DFT results

According to r²SCAN+SOC, the (0001) face of Pt4Ag in R-3m, No. 166 (11.6-Å-thick slab) (remark: doubtful: it includes the strain energy of another functional's geometry) has a surface energy per unit area of 1.73 J m⁻². At the HSE06 level, the (110) surface of YAg8 in I4/mmm (12.4 Å film) (remark: doubtful: it includes the strain energy of another functional's geometry) shows a surface energy per unit area of 0.77 J m⁻². At the r2SCAN level, the (110) face of Ca2Hf3O8 in C2/m, No. 12 (10.9-Å-thick slab) shows a surface energy per unit area of 1.26 J m⁻². According to PBEsol, the (110) face of MgTaRu2 in Fm-3m, No. 225 (6.6-Å-thick slab) has a surface energy per unit area of 2.46 J m⁻². According to r2SCAN, the (110) face of MgScGa in F-43m, No. 216 (9.0-Å-thick slab) has a surface energy per unit area of 1.15 J m⁻². At the HSE06 level, the (11-20) face of Mo3Ru2Ni in P-6m2, No. 187 (8.2-Å-thick slab) (remark: doubtful: it includes the strain energy of another functional's geometry) shows a surface energy per unit area of 2.73 J m⁻². At the LDA level, the (001) surface of Pb2O3 in P21/c (7.2 Å film) (remark: doubtful: it includes the strain energy of another functional's geometry) shows a surface energy per unit area of 0.93 J m⁻². According to HSE06, the (110) surface of Fe2CoGe in F-43m (6.0 Å film) (remark: doubtful: it includes the strain energy of another functional's geometry) has a surface energy per unit area of 1.20 J m⁻². At the PBEsol level, the (100) face of RaAg2SnSe4 in I222, No. 23 (10.5-Å-thick slab) (remark: doubtful: the cells may differ in a second way, such as a distortion that only some of them made, so their differences needn't come from the stated change) shows a surface energy per unit area of 0.33 J m⁻². At the BEEF-vdW level, the (110) face of Pb2CdSnTe4 in P4mm, No. 99 (15.8-Å-thick slab) (remark: doubtful: it includes the strain energy of another functional's geometry) shows a surface energy per unit area of 0.22 J m⁻². According to r²SCAN+SOC, the (100) face of Cs2GeCl5Br in I4mm, No. 107 (14.7-Å-thick slab) (remark: doubtful: it includes the strain energy of another functional's geometry) has a surface energy per unit area of 0.12 J m⁻². According to r2SCAN, the (100) face of BaCoNiP2 in I-4m2, No. 119 (7.6-Å-thick slab) has a surface energy per unit area of 0.89 J m⁻². At the HSEsol level, the (001) surface of Ag3Al in C2/c (4.7 Å film) (remark: doubtful: it includes the strain energy of another functional's geometry) shows a surface energy per unit area of 0.99 J m⁻². According to HISS, the (101) face of VWSn in I4/mmm, No. 139 (6.2-Å-thick slab) (remark: doubtful: it includes the strain energy of another functional's geometry) has a surface energy per unit area of 2.17 J m⁻². According to vdW-DF3-opt1, the (11-20) face of CaLaPd2As2 in P-3m1, No. 164 (8.6-Å-thick slab) (remark: doubtful: it includes the strain energy of another functional's geometry) has a surface energy per unit area of 1.32 J m⁻². At the PBEsol level, the (001) face of SrMoO4 in P2_1/c, No. 14 (3.5-Å-thick slab) shows a surface energy per unit area of 0.34 J m⁻². According to r²SCAN+rVV10, the (100) face of CoNi5 in Cmmm, No. 65 (10.4-Å-thick slab) has a surface energy per unit area of 2.85 J m⁻². According to PBEsol, the (001) surface of Ti5NbZn6 in Immm (11.9 Å film) has a surface energy per unit area of 1.87 J m⁻². At the BEEF-vdW level, the (11-20) face of SrLaPt2As2 in P-3m1, No. 164 (8.6-Å-thick slab) (remark: doubtful: it includes the strain energy of another functional's geometry) shows a surface energy per unit area of 1.00 J m⁻². At the SevenNet-l3i5 (machine-learned potential) level, the (101) face of Ta5W4Zn in P4/mmm, No. 123 (12.7-Å-thick slab) shows a surface energy per unit area of 3.29 J m⁻². According to PET-MAD-S 1.6 (machine-learned potential), the (101) surface of TaCu in P4/nmm (10.4 Å film) has a surface energy per unit area of 2.36 J m⁻². According to PBEsol, the (010) face of PbHfO3 in P2_1/m, No. 11 (8.6-Å-thick slab) has a surface energy per unit area of 0.84 J m⁻². According to HSE06, the (010) surface of NbSi2C3 in Imm2 (9.7 Å film) (remark: doubtful: it includes the strain energy of another functional's geometry) has a surface energy per unit area of 1.78 J m⁻². At the r²SCAN+SOC level, the (110) face of SrPt2In2 in C2/m, No. 12 (12.1-Å-thick slab) shows a surface energy per unit area of 1.00 J m⁻².